First-principles data

Within ωB97X-D3(BJ), the gas-phase formation of TaHI$_{4}$ and GeH$_{3}$I from TaI$_{5}$ and GeH$_{4}$ via ligand exchange is found to have a newly formed Ta–H bond distance in product 1 of 1.72 angstrom, a MBO of the newly formed Ta–H bond in product 1 of 0.93, a Hirshfeld atomic charge of tantalum in product 1 of 0.34 e, a Ge-I bond length in the second product (bond formed by the reaction) of 2.49 angstrom, a Mayer bond order of the new Ge-I bond in the second product of 1.04 and a q(Ge) (Hirshfeld, second product) of 0.27 e. the reactant complex of the gas-phase ligand exchange TaH3Cp2 + AlCl3 → TaH2Cp2Cl + AlHCl2 (S = 0) was studied in ωB97X-D3(BJ), where its r_Ta–H (bond cleaved in the reaction) equals 1.81 angstrom, its Mayer bond index of the Ta-H bond that the reaction cleaves equals 0.57, its r_Al–Cl (bond cleaved in the reaction) equals 2.13 angstrom, its Mayer bond index of the Al-Cl bond that the reaction cleaves equals 1.05, its separation of the tantalum and chlorine atoms between which the reaction forms a bond equals 3.90 angstrom and its Ta-Cl MBO (bond formed on reaction) equals 0.05.